Computed values

At the TASK level, orthorhombic AgGaTeS (space group I2₁2₁2₁) shows a calculated band gap of 1.8 eV. According to TASK, orthorhombic Ag₂GeO₃ (space group P2₁2₁2₁) has a calculated band gap of 0.9 eV. Experimentally, Ag2GeO3 (phase not stated) has a band gap of 1.8 eV. According to r²SCAN, kesterite Cu₂ZnSiTe₄ has a shear modulus of 28 GPa and a Young's modulus of 73 GPa. According to r²SCAN, the (12-31) surface of Ca3Ga3TaSi2O14 (space group P321) has a surface energy of 1.3 J/m².